First-principles data

DFT (r2SCAN) run on orthorhombic B2TaW (#38) finished: V/N = 10.8 Å3/atom
QSGW run on monoclinic HgV2O6 (mercury(II) metavanadate) (#12) finished: lowest direct quasiparticle bandgap at the QSGW level = 4.56 eV
r2SCAN+rVV10 run on chalcopyrite BeCN2 (#122) finished: V/N = 6.1 Å3/atom
DFT (r2SCAN) run on BaSO3 (R3m), (10-14) surface (remark: may be polar) finished: surface energy γ = 0.46 J/m²
DFT (r2SCAN) run on orthorhombic NbGe2 (niobium digermanide) (#70), (1 0 0) surface plane finished: surface energy γ = 1.41 J/m²
DFT (r2SCAN) run on tetragonal Ga3Mo2Ta7 (#131) finished: V/N = 16.7 Å3/atom
DFT (r2SCAN) run on rhombohedral AlFe3SbTa2 (#160) finished: elastic shear modulus = 123 GPa, E-modulus = 309 GPa
DFT (r2SCAN) run on rhombohedral Fe8Sn (#148) finished: calculated bandgap = 0.00 eV
Boltzmann equation in r2SCAN run on Hf2IrCuSn2 (I-42d), temperature: 300 finished: r2SCAN BTE lattice thermal conductivity at 300 K, averaged over x, y and z = 8.97 W/(m·K), worst-direction phonon thermal conductivity kph at 300 K (Boltzmann transport, r2SCAN) = 8.76 W/(m·K), κL anisotropy (max/min) at 300 K from the r²SCAN phonon BTE = 1.04, average phonon broadening relative to mode frequency at 300 K from the BTE with the r2SCAN functional = 0.54 %, relative coherence contribution to the lattice thermal conductivity at 300 K (BTE, r2SCAN) = 1.70 %
DFT (r2SCAN) run on tetragonal SeTa2 (#123) finished: E_f = -0.51 eV/atom
r2SCAN with independent particles and HSE06's gap, at long wavelengths run on cubic GeO20Sb12 (#197) finished: static birefringence Δn (IPA) = 0.000, static refractive index in the independent-particle approximation = 2.31
r2SCAN+rVV10 run on trigonal Cd3I2P (#164) finished: elastic shear modulus = 7 GPa, E-modulus = 20 GPa
r2SCAN+rVV10 run on cubic AcKS2 (#227) finished: bulk modulus K = 41 GPa
DFT (r2SCAN) run on orthorhombic Ni3P (trinickel phosphide) (#62) finished: elastic shear modulus = 69 GPa, E-modulus = 186 GPa
isotropic Eliashberg theory in r2SCAN run on orthorhombic GaOZr3 (#63) finished: superconducting critical temperature Tc from the isotropic Eliashberg equations = 0.8 K
DFT (r2SCAN) run on CsCl-type ruthenium monosilicide (#221) finished: elastic shear modulus = 119 GPa, E-modulus = 313 GPa